{"compound": "CH3OH* → CH3O* + H* on Ru(10-15) precovered with 0.6 cymene nm⁻²", "system": "1.69 nm² cell, cymene: p-cymene", "method": "rev-vdW-DF2", "remark": "not checked against measurements; the search may have missed a lower arrangement of the layer", "ΔE of reaction with adsorbates at infinite separation [eV]": -1.01}
{"compound": "CH3CHCH2N(CH3)CH3(ads) → CH3N(CH3)CH2CHCH2(ads) + H(ads) on Al/Cu-terminated θ-CuAl2(101)", "method": "rev-vdW-DF2", "remark": "not checked against measurements", "ΔE of reaction with adsorbates at infinite separation [eV]": 0.26}
{"compound": "the reaction CCCH2CHC(O)O* + O* → CCCH2CC(O)O* + OH* on Ir(100)", "method": "optB88-vdW//rev-vdW-DF2", "remark": "not checked against measurements", "ΔE of reaction with adsorbates at infinite separation [eV]": -0.19}
{"compound": "elementary step H2* → 2 H* on the Si-terminated (112) surface of tetragonal WSi2 bearing 12.1 preadsorbed O per nm²", "system": "1.24 nm² cell", "method": "r2SCAN+rVV10//rev-vdW-DF2", "remark": "not checked against measurements; the surface itself rearranges; the layer rearranges into a higher form than its reference, and a lower one may exist; may include a further rebuilding of the surface; the products may have a lower form, or attract", "ΔE of reaction with adsorbates at infinite separation [eV]": -0.57}
{"compound": "non-crystalline SiO2 with free OH at an areal density of 1.4 nm⁻²", "system": "etch step (*O)3SiF + HF(g) + H2O(g) → (*O)2SiF2 + *OH + H2O(g) (HF breaking the Si-O back bond, with H2O as the proton's relay), at the Si that starts bonded to F at 1.58, O at 1.63, O at 1.63 and O at 1.65 Å, whose 1.65 Å bond breaks, 1.45 nm² cell", "method": "rev-vdW-DF2//r2SCAN+rVV10", "remark": "not checked against measurements; one patch of a glass that a learned potential made; one site of one small amorphous model; other bonds change too; the surface is metastable, as it has a lower form", "ΣE(isolated products) − ΣE(isolated reactants) [eV]": -1.79, "energy of the adsorbed products relative to the separated reactants [eV]": -2.26, "desorption energy of the gas-phase product [eV]": 0.48}
{"compound": "the reaction CH3CH2CH2C* → CH3CH2CHC* + H* on Si/Ti-terminated C54-TiSi2(131) (axes a < b < c)", "method": "r2SCAN+rVV10//rev-vdW-DF2", "remark": "not checked against measurements", "ΔE of reaction with adsorbates at infinite separation [eV]": 0.26}
{"compound": "reaction Ni(cyclo[C(CHCH3)CHCHCHCH])(EtCp)* → Ni(EtCp)* + cyclo[C(CHCH3)CHCHCHCH]* on Ni/Si-terminated NiSi(010) (axes b < a < c)", "method": "optB88-vdW//rev-vdW-DF2", "remark": "this method puts whole depositions too far uphill; an adsorbate's ring lies on the surface, and has nearly left its metal", "ΔE of reaction with adsorbates at infinite separation [eV]": -1.47}
{"compound": "the reaction N(CH3)2* → CH3NCH2* + H* on Al/Cu-terminated η2-CuAl(001) (axes b < c < a)", "method": "r2SCAN+rVV10//rev-vdW-DF2", "remark": "not checked against measurements", "ΔE of reaction with adsorbates at infinite separation [eV]": 0.24}
{"compound": "decomposition of surface-bound HCHO to surface-bound CH2 and O on Mo(110) with 10.7 coadsorbed F atoms per nm²", "system": "1.12 nm² cell", "method": "RPBE//rev-vdW-DF2", "remark": "not checked against measurements; the layer rearranges into a higher form than its reference, and a lower one may exist; the layer has a lower arrangement that the search missed", "ΔE of reaction with adsorbates at infinite separation [eV]": -1.29}
{"compound": "reaction Ni(CH3CH(CH2)CH3)Cl* → NiCl* + CH3CH(CH2)CH3* on Al-terminated Ni2Al3(10-11)", "method": "r2SCAN+rVV10//rev-vdW-DF2", "remark": "this method puts whole depositions too far uphill", "ΔE of reaction with adsorbates at infinite separation [eV]": -0.26}
{"compound": "RhO(CH2CHCH2)* dissociation into RhO* and CH2CHCH2* on Rh(100)", "method": "optB88-vdW//rev-vdW-DF2", "remark": "this method puts whole depositions too far uphill", "ΔE of reaction with adsorbates at infinite separation [eV]": -0.02}
{"compound": "(0001) face of beta-Si3N4 carrying 6.0 NH2 and 6.0 NH groups per square nanometer", "system": "etch step (*N)SiF3 + Cl2(g) → *NCl + SiClF3(g) (Cl2 breaking the last Si-N back bond; once the site has reacted with 2 HF; the site also has a dative bond), 1.50 nm² cell", "method": "RPBE//r2SCAN+rVV10", "remark": "not checked against measurements; other bonds change too; the by-product is still bonded; the reference surface relaxed to a lower form", "energy of the adsorbed products relative to the separated reactants [eV]": 0.19, "desorption energy of the gas-phase product [eV]": -0.39}
{"compound": "CH2N* → HCN* + H* on Co/Si-terminated CoSi2(110)", "method": "rev-vdW-DF2", "remark": "not checked against measurements", "ΔE of reaction with adsorbates at infinite separation [eV]": 0.41}
{"compound": "clean Pt(111)", "system": "reaction B2H6 → H* + B2H5* (dissociative adsorption), 1.07 nm² cell", "method": "r2SCAN+rVV10", "remark": "not checked against measurements; its electronic state is in doubt; other bonds change too", "product energy referenced to the separated reactants [eV]": -2.17}
{"compound": "Si(100)-(2×1), with one Cl on each dimer atom", "system": "etch step (*Si)SiCl3 + Br(g) → *Si• + SiBrCl3(g) (Br• breaking the last Si-Si back bond; once the site has reacted with 2 Cl2), 1.18 nm² cell", "method": "RPBE//r2SCAN+rVV10", "remark": "not checked against measurements; includes the strain of a crowded layer; its electronic state is in doubt; without the halogen atom's spin-orbit coupling", "reaction energy before product desorption, relative to the separated reactants [eV]": -5.11}
{"compound": "reaction Hf(HN(CH3)2)(N(CH3)2)3N* → Hf(N(CH3)2)3N* + HN(CH3)2* on Hf/N-terminated HfN(100)", "method": "rev-vdW-DF2", "remark": "this method puts whole depositions too far uphill", "ΔE of reaction with adsorbates at infinite separation [eV]": -0.34}